asymmetric Σ27 35.4° (1 4̄ 1)/(1̄1 4̄ 5) GB in CsCl-type NiAl with Ni on Al sites, antisites at 7.66 at./nm² in the lowest-energy distribution found by GGA-PBEsol (remark: not checked against measurements; may depend on the cell's size) -> segregation energy from a substitutional site in bulk NiAl (negative if bound) (mean per antisite atom) -0.37 eV